{"compound": "CsTi₂Cl₇", "space_group": "P2₁/m", "method": "r²SCAN+rVV10", "theoretical density [g cm⁻³]": 3.04, "E_compound − E_competing phases [meV/atom]": -13, "cohesive energy [eV atom⁻¹]": 4.10}
{"compound": "Mn₃O₂F₂", "space_group": "C2/m", "method": "r²SCAN+U", "theoretical density [g cm⁻³]": 4.36}
{"compound": "BaAgBi", "space_group": "P6₃/mmc", "method": "DFT-PBE", "theoretical density [g cm⁻³]": 7.36, "E_compound − E_competing phases [meV/atom]": -83, "cohesive energy [eV atom⁻¹]": 3.00, "total DOS at the Fermi energy [per eV per atom]": 0.02}
{"compound": "MgWSi₂", "space_group": "P4/mmm", "method": "DFT-r2SCAN", "theoretical density [g cm⁻³]": 7.10, "E_compound − E_competing phases [meV/atom]": 337, "cohesive energy [eV atom⁻¹]": 4.67, "total DOS at the Fermi energy [per eV per atom]": 0.58}
{"compound": "MoOsIr", "space_group": "P2₁/m", "method": "DFT-r2SCAN", "net spin moment [μB per atom]": 0.00}
{"compound": "Ba2CoSb2", "space_group": "Ibam", "method": "r²SCAN+rVV10", "net spin moment [μB per atom]": 0.00}
{"compound": "L21 Ni₂MnIn", "method": "DFT-r2SCAN", "net spin moment [μB per atom]": 1.21, "lab value": "saturation moment per atom = 1.11 μB (L2_1)"}
{"compound": "Rb₂ScInBr₆", "space_group": "Fm-3m", "method": "r²SCAN+rVV10", "V/N [A^3/atom]": 36.7}
{"compound": "KGeIO₆", "space_group": "P312", "method": "DFT-r2SCAN", "V/N [A^3/atom]": 14.7}
{"compound": "Gd₆InSn", "space_group": "Fm-3m", "method": "DFT-PBE", "theoretical density [g cm⁻³]": 8.38, "E_compound − E_competing phases [meV/atom]": 7, "cohesive energy [eV atom⁻¹]": 3.84, "total DOS at the Fermi energy [per eV per atom]": 0.99}
{"compound": "TbHO", "space_group": "Pnma", "method": "DFT-HSE06", "remark": "4f levels left out", "calculated band gap [eV]": 3.98}
{"compound": "RbFe₂OCl₅", "space_group": "P-1", "method": "r²SCAN+U", "maximum local magnetic moment [μ_B]": 3.75, "saturation magnetisation μ_0M_s [T]": 0.00, "energy change from FM to the most stable non-FM ordering [meV per magnetic atom]": -115}
{"compound": "Ra₂PdWO₆", "space_group": "Fm-3m", "method": "DFT-r2SCAN", "maximum local magnetic moment [μ_B]": 1.27, "saturation magnetisation μ_0M_s [T]": 0.00, "energy change from FM to the most stable non-FM ordering [meV per magnetic atom]": -91}
{"compound": "LiCaBO₃", "space_group": "P-1", "method": "AFQMC on cohesion (with the RPA's size correction)", "E_coh (AFQMC) [eV atom⁻¹]": 5.84, "relative correlation contribution to the cohesive energy [%]": 28}
{"compound": "RbNaTe₃", "space_group": "Cmc2₁", "method": "r²SCAN+rVV10", "B0 [GPa]": 17}
{"compound": "GdV₂B₆", "space_group": "P6/mmm", "method": "DFT-r2SCAN", "shear modulus [GPa]": 224, "Young's modulus of elasticity [GPa]": 512}
{"compound": "YAlO3", "space_group": "I4/mcm", "method": "DFT-r2SCAN", "calculated min. direct gap [eV]": 4.24}
{"compound": "BeB₂", "space_group": "F-43m", "method": "r²SCAN+rVV10", "net spin moment [μB per atom]": 0.00}
{"compound": "RaSrHf2O6", "space_group": "Pmma", "method": "DFT-r2SCAN", "remark": "without LO-TO splitting", "ω_max(Γ) [cm-1]": 822}
{"compound": "Cs₂KAg₂Cl₅", "space_group": "Immm", "method": "DFT-r2SCAN", "enthalpy of formation [eV atom⁻¹]": -1.60}
{"compound": "MgRh₂H₆", "space_group": "I4/mmm", "method": "DFT-r2SCAN", "theoretical density [g cm⁻³]": 4.90, "cohesive energy [eV atom⁻¹]": 3.05, "total DOS at the Fermi energy [per eV per atom]": 0.23}
{"compound": "Cs₂NiP₂", "space_group": "Cmcm", "method": "DFT-HSE06", "calculated min. direct gap [eV]": 1.94}
{"compound": "Be₂GeO₄", "space_group": "I-42d", "method": "DFT-r2SCAN", "theoretical density [g cm⁻³]": 4.24, "E_compound − E_competing phases [meV/atom]": 64, "cohesive energy [eV atom⁻¹]": 5.69, "lab value": "Be2GeO4 (R-3): density = 3.868 g/cm³"}
{"compound": "Cs₂Au₂Bi", "space_group": "P-3m1", "method": "DFT-HSE06", "calculated band gap [eV]": 1.79}